Computed values

SrAuSbSe3 in P21/m, (010) surface, 8.0 Å film by rMS-RPBEl → valence band maximum below the vacuum level 4.78 eV
Cd2HgZn2S5 in Cm, (010) surface, 4.0 Å film by r²SCAN → CBM depth below vacuum 3.71 eV
Fr2NaTlCl6 in Fm-3m, Br substituting for Cl, 16.7% Br by HSE06 → cell length a 10.94 Å, avg. dopant–NN distance (2 neighbors) 2.859 Å, ΔV/V (per-atom volumes) 2.914 %
hexagonal Pt$_{3}$In in P6$_{3}$/mmc, (0001) slab, film thickness 9.2 Å by r²SCAN → average distance from each atom to its closest neighbor 2.806 Å, slab thickness between the outermost nuclei 7.201 Å, minimum interatomic distance 2.795 Å